DFT results

Al4P3As (space group Amm2) was studied in DFT-PBE, where its formation energy equals -0.6 eV/atom.
Measurements on Ta2O5 (phase not stated) find a formation enthalpy of -486 kcal/mol (298 K). Within PW91, Ta2O5 (space group I4/mmm) (remark: doubtful: it includes the strain energy of another functional's geometry) is found to have a formation energy of -2.8 eV/atom.
Within AM05, Hf4CN3 (space group C2/m) (C2/m order with 38% unlike pairs) (remark: doubtful: it includes the strain energy of another functional's geometry) is found to have a formation energy of -1.7 eV/atom.
As measured, HgSO4 (Pmn21) has a formation enthalpy of -166.6 kcal/mol (291 K). Within DFT-PBE, HgSO4 (space group Pmn2_1) is found to have a formation energy of -1.0 eV/atom.
ordered GeZr0.5Ti0.5O3 (space group I4mm) was studied in revPBE (remark: doubtful: it includes the strain energy of another functional's geometry), where its formation energy equals -2.1 eV/atom.
Experimentally, MoO2 (P42/mnm) has a formation enthalpy of -130 kcal/mol, or -1.879 eV/atom (tetragonal, TiO2 type, 298 K). rutile MoO2 (space group P4_2/mnm) was studied in rev-vdW-DF2, where its formation energy equals -1.9 eV/atom.
SnIn2Te4 (space group R-3m) was studied in rev-vdW-DF2, where its formation energy equals -0.3 eV/atom.
ordered Sn0.5Ge0.5Se0.5Te0.5 (space group P4mm) was studied in DFT-r2SCAN (remark: doubtful: it includes the strain energy of another functional's geometry), where its formation energy equals -0.2 eV/atom.
IrRhNiAl3 (space group P3m1) was studied in DFT-PBE (remark: doubtful: it includes the strain energy of another functional's geometry), where its formation energy equals -0.8 eV/atom.
Within DFT-r2SCAN, CrGa4 (space group Im-3m) (remark: doubtful: it includes the strain energy of another functional's geometry) is found to have a formation energy of -0.1 eV/atom.
Within DFT-r2SCAN, NaBiTe2 (space group P4/mmm) is found to have a formation energy of -0.5 eV/atom.
TaZr2C3 (space group P-6m2) was studied in DFT-PBEsol, where its formation energy equals -0.6 eV/atom.
Within DFT-PBE, Fe2Cu9Bi2Sb (space group Amm2) is found to have a formation energy of 0.2 eV/atom.
Hf2V (space group P-6m2) was studied in revPBE (remark: doubtful: it includes the strain energy of another functional's geometry), where its formation energy equals 0.2 eV/atom.
Within PET-OMat-S (machine-learned potential), ordered In0.25Ga0.5Al0.25Sb (space group Pmm2) is found to have a formation energy of -0.1 eV/atom.
TaWCo4 (space group P-3m1) was studied in DFT-PBE, where its formation energy equals -0.1 eV/atom.